{"compound": "charge-compensated Gd/Ce co-doped polar orthorhombic HfO₂ (Pca2_1) with Gd on 6.25% and Ce on 3.12% of cation sites and vacancies on 1.56% of O sites", "system": "stress-free, one Hf₂₉Gd₂CeO₆₃ SQS, monodomain, 1 = long axis, 3 = polarization direction with fluorite as the nonpolar reference", "method": "DFT (r2SCAN)", "remark": "not checked against measurements", "piezoelectric constant e33 [C/m²]": -1.25, "piezoelectric constant e31 [C/m²]": -1.59, "piezoelectric constant e32 [C/m²]": -1.43, "piezoelectric constant e15 [C/m²]": -0.22, "piezoelectric constant e24 [C/m²]": 0.60}
{"compound": "slab of Si(111) whose top-layer atoms are each capped with one H", "system": "etch step (*Si)SiH2(OH) + HCl(g) → *SiH + SiH2Cl(OH)(g) (HCl breaking the last Si-Si back bond), simulation cell of 1.15 nm²", "method": "r2SCAN+rVV10", "zero-point correction to the activation barrier (from the adsorbed state) [eV]": -0.05, "zero-point correction to the transition-state energy (relative to the separated reactants) [eV]": 0.00, "zero-point correction to the adsorption energy before reaction [eV]": 0.05, "zero-point correction to the reaction energy (from the separated reactants to the separated products) [eV]": 0.05}